trivanadium tetrasulfide [P63/m, No. 176] by DFT (r2SCAN) => F_vib(50 K) 46 meV atom⁻¹, F_vib(100 K) 44 meV atom⁻¹, F_vib(200 K) 33 meV atom⁻¹, F_vib(298 K) 13 meV atom⁻¹, F_vib(600 K) -91 meV atom⁻¹, F_vib(1000 K) -287 meV atom⁻¹
filled skutterudite LaRu4As12 by DFT (r2SCAN) => F_vib(50 K) 34 meV atom⁻¹, F_vib(100 K) 31 meV atom⁻¹, F_vib(200 K) 15 meV atom⁻¹, F_vib(298 K) -11 meV atom⁻¹, F_vib(600 K) -136 meV atom⁻¹, F_vib(1000 K) -359 meV atom⁻¹